DFT results

Formula & System & Functional & Remark & Stable charge across the gap of 4H-SiC [e] \\
\hline
C_Si defect near the polar-face SiO$_{2}$/4H-SiC interface & z = 5.8 Å on the 4H-SiC side of interface 1 (Si-face (0001) 4H-SiC against SiO$_{2}$), bonded to 4 C atoms & DFT-HSE06 & one site in one model; shallow levels aren't counted & 0.00 \\